Calculations on an O atom (bonded to 2 In and 1 Zn; 3.28 Å from the defect) at an O vacancy holding one H (charge -1; as H on metal; the missing O was bonded to 1 In, 1 Ga and 2 Zn; nearest metals Ga at 1.7 Å, Zn at 1.9 Å, In at 2.4 Å, Zn at 2.5 Å and Ga at 3.5 Å) in amorphous InGaZnO4 quenched at 3 K/ps with r²SCAN (remark: such values missed their lab check; a learned potential made the glass; it may ionize in a larger cell; metals trap two of the electrons, and in HSE06 such forms are almost never as stable as charge +1) yield a ¹⁷O quadrupolar coupling constant C_Q of 5.54 MHz and an electric field gradient asymmetry parameter of 0.62.